NaTi2CAs (P4mm), -3.6% uniaxial strain along [100]
functional: DFT (r2SCAN)
remark: doubtful
density of states within about 0.2 eV of the Fermi level: 0.318 states/eV per atom

Co2GaAl2 (P3m1)
functional: DFT-PBEsol
density of states within about 0.2 eV of the Fermi level: 0.796 states/eV per atom

VMoS2Se2 (P-6m2, No. 187), on the lattice of TaMoS2Se2
functional: PBE+D3(BJ)
density of states within about 0.2 eV of the Fermi level: 0.180 states/eV per atom
spin polarisation near the Fermi level: -23.51 %
largest spin moment on one atom: 0.895 μB

Hf6NiSb2 (P-62m, No. 189), +1% biaxial strain in the (0001) plane
functional: DFT-PBEsol
density of states within about 0.2 eV of the Fermi level: 0.553 states/eV per atom
energy relative to the unstrained cell: 2.901 meV/atom
mean in-plane stress, positive in tension: 2.421 GPa

CaCu5-type YNi5, +3% biaxial strain in the (0001) plane, other dimensions held
functional: WC
density of states within about 0.2 eV of the Fermi level: 1.083 states/eV per atom
spin polarisation near the Fermi level: -26.64 %
largest spin moment on one atom: 0.366 μB

AuIn (R-3m)
functional: DFT-PBEsol
density of states within about 0.2 eV of the Fermi level: 0.357 states/eV per atom
mean Fermi velocity: 12.63 10⁵ m/s

beta-Sn (I41/amd)
functional: DFT-PBE
density of states within about 0.2 eV of the Fermi level: 0.502 states/eV per atom
mean Fermi velocity: 12.38 10⁵ m/s

Ti5C2N3 (C2/m)
functional: revPBE
density of states within about 0.2 eV of the Fermi level: 0.357 states/eV per atom

ZrNbN2 (P4/mmm, No. 123), +1% biaxial strain in the (001) plane
functional: DFT-PBEsol
density of states within about 0.2 eV of the Fermi level: 0.445 states/eV per atom
energy relative to the unstrained cell: 4.379 meV/atom
mean in-plane stress, positive in tension: 6.386 GPa

Hg3SSe2 (P-3m1, No. 164), on the lattice of Cd3SSe2
functional: DFT (r2SCAN)
remark: doubtful
density of states within about 0.2 eV of the Fermi level: 0.416 states/eV per atom

MnFePtNi (Pmmm, No. 47)
functional: DFT-PBE
density of states within about 0.2 eV of the Fermi level: 1.069 states/eV per atom
spin polarisation near the Fermi level: -46.56 %
largest spin moment on one atom: 3.355 μB

CdZrNi2In (Cmmm), +1% uniaxial strain along [001]
functional: DFT (r2SCAN)
density of states within about 0.2 eV of the Fermi level: 0.568 states/eV per atom